DFT results

We ran AM05 on LiAgIn2Se4 (I-4, #82) and found that its calculated energy gap is 0.83 eV.
We ran HSE06 hybrid DFT on Na2MgH4 (I4/mmm, #139) (remark: without LO-TO splitting) and found that its maximum zone-center phonon frequency (no LO-TO splitting) is 1516 1/cm.